Computed values

In3TePS (P3m1)
functional: SevenNet-l3i5 (machine-learned potential)
Hill shear modulus: 22.80 GPa
E_VRH: 59.99 GPa
single-crystal elastic constant C11: 81.67 GPa
single-crystal elastic constant C12: 38.57 GPa
single-crystal elastic constant C13: 40.73 GPa
single-crystal elastic constant C33: 84.45 GPa

Sr2InRh3O8 (R3m)
functional: DFT-PBEsol
Hill shear modulus: 23.24 GPa
E_VRH: 65.69 GPa
single-crystal elastic constant C11: 220.3 GPa
single-crystal elastic constant C12: 109.4 GPa
single-crystal elastic constant C13: 78.27 GPa
single-crystal elastic constant C33: 177.1 GPa

rhombohedral ordered Mg0.6Zn0.4Se0.4Te0.6 (#160)
functional: PET-OMat-S (machine-learned potential)
Hill shear modulus: 15.61 GPa
E_VRH: 41.40 GPa
single-crystal elastic constant C11: 63.26 GPa
single-crystal elastic constant C12: 28.22 GPa
single-crystal elastic constant C13: 24.97 GPa
single-crystal elastic constant C33: 74.64 GPa

Ba2SrCaSb2 (P-4m2)
functional: HISS
Hill shear modulus: 12.67 GPa
E_VRH: 32.95 GPa
single-crystal elastic constant C11: 44.56 GPa
single-crystal elastic constant C12: 18.28 GPa
single-crystal elastic constant C13: 17.52 GPa
single-crystal elastic constant C33: 51.81 GPa

trigonal BaTiAs2O8 (#147)
functional: DFT-PBEsol
Hill shear modulus: 30.16 GPa
E_VRH: 72.92 GPa
single-crystal elastic constant C11: 84.66 GPa
single-crystal elastic constant C12: 8.25 GPa
single-crystal elastic constant C13: 30.91 GPa

trigonal ordered Ba0.5Sr0.5CuAs (#164)
functional: hybrid DFT (HSE06)
Hill shear modulus: 41.37 GPa
E_VRH: 99.89 GPa
single-crystal elastic constant C11: 130.3 GPa
single-crystal elastic constant C12: 29.86 GPa
single-crystal elastic constant C13: 27.80 GPa
single-crystal elastic constant C33: 88.69 GPa

cubic TiPdCoGa (#216)
functional: MACE-MPA-0 (machine-learned potential)
remark: doubtful: the cell is unstable against strain in DFT
Hill shear modulus: 25.04 GPa
E_VRH: 71.71 GPa
single-crystal elastic constant C11: 176.5 GPa
single-crystal elastic constant C12: 175.7 GPa
single-crystal elastic constant C44: 81.51 GPa
Poisson's ratio (Hill): 0.432

hexagonal ScS (scandium monosulfide) (#187)
functional: PET-OMAD-S (machine-learned potential)
Hill shear modulus: 66.67 GPa
E_VRH: 162.9 GPa
single-crystal elastic constant C11: 168.0 GPa
single-crystal elastic constant C12: 41.18 GPa
single-crystal elastic constant C13: 63.10 GPa
single-crystal elastic constant C33: 222.2 GPa